First-principles data

According to PBE, In$_3$Al$_2$BN$_6$ in P31m, no. 157 (under uniaxial strain of +0.5% in the [0001] direction) (remark: doubtful) has a mean clamped-ion dielectric constant of 7.472 and a long-wavelength index of refraction (isotropic average) of 2.733.
According to PET-OMAD-S (machine-learned potential), zincblende SnGe has a ΔE (vs. Cm phase) of -43.51 meV/atom.
According to MACE-MPA-0 (machine-learned potential), CrCo$_2$NiB$_4$ in Pm, no. 6 has a compression modulus of 269 GPa.
At the PET-OMat-S (machine-learned potential) level, SnWO5 in Cc (-3% uniaxial strain along [010]) shows a strain energy of 3.700 meV/atom and a σ (uniaxial, tension positive) of -3.252 GPa.